Simulation summary

* Mg4Te5O3 in R3: SCAN (remark: doubtful: it includes the strain energy of another functional's geometry) mixing enthalpy with respect to Pa-3 MgO2 and Pa-3 MgTe2 102.7 meV per atom